First-principles data

| Compound | Symmetry | Case | Theory | Remark | Result |
|---|---|---|---|---|---|
| Zr3S3SeTe2 | Cm, No. 8 | +3% equibiaxial strain in (001), other strain components zero | r²SCAN+D3(BJ) | without LO-TO splitting | highest optical phonon frequency at Γ 319 cm⁻¹ |
| MgZnO2 | R3m | at 4 GPa | AM05 | without LO-TO splitting | highest optical phonon frequency at Γ 561 cm⁻¹ |
| ordered Y3Al0.5Ga0.5Se2 | C2/m, No. 12 | - | r2SCAN | - | mean atomic volume 24.9 Å3/atom |
| BaRu2S4O2 | C2, No. 5 | - | PBEsol | - | bulk elastic modulus 56 GPa |